Calculated properties

According to PBEsol, Sc6GaN7 (space group R-3) has a formation energy per atom of -1.76 eV atom⁻¹. At the RPA@r2SCAN level, CsLiZrF6 (space group P312) shows a formation energy per atom of -3.56 eV atom⁻¹. At the r2SCAN level, TiCuAl6 (space group P4/mmm) shows a formation energy per atom of -0.19 eV atom⁻¹. At the PBEsol+D3(BJ) level, barium trisulfide (space group Aea2) shows a formation energy per atom of -1.40 eV atom⁻¹. At the r2SCAN level, Ba4SrO5 (space group I4/m) shows a formation energy per atom of -2.79 eV atom⁻¹. According to MACE-MPA-0 (machine-learned potential), TiAg2 (space group P6/mmm) has a formation energy per atom of 0.11 eV atom⁻¹. According to LDA, MgIn2SnN4 (space group I-42m) has a formation energy per atom of -0.53 eV atom⁻¹. According to LDA, ReSTe (space group F-43m) (remark: doubtful: it includes the strain energy of another functional's geometry) has a formation energy per atom of -0.47 eV atom⁻¹. According to PBEsol, SrMgCdH6 (space group P312) has a formation energy per atom of -0.15 eV atom⁻¹. According to LDA, Cd2ZnSe3 (space group Cmc21) (remark: doubtful: it includes the strain energy of another functional's geometry) has a formation energy per atom of -0.55 eV atom⁻¹. At the AM05 level, CdMoN2 (space group P63mc) (remark: doubtful: it includes the strain energy of another functional's geometry) shows a formation energy per atom of -0.33 eV atom⁻¹. According to PBEsol, Cd2Mg3ZnS6 (space group P1) has a formation energy per atom of -1.06 eV atom⁻¹.